Crystal, Space group, Functional, Remark, Result
tetragonal SrPdTe, I4₁md, r²SCAN, doubtful: the gap is so narrow that the bands may be inverted, hole effective mass (harmonic mean over directions) 0.407 mₑ
hexagonal KBeSb, P-6m2, vdW-DF2, -, hole effective mass (harmonic mean over directions) 0.320 mₑ; G_VRH 21.31 GPa; Young's modulus (Voigt–Reuss–Hill average) 51.57 GPa; elastic tensor component C11 89.16 GPa; elastic tensor component C12 20.32 GPa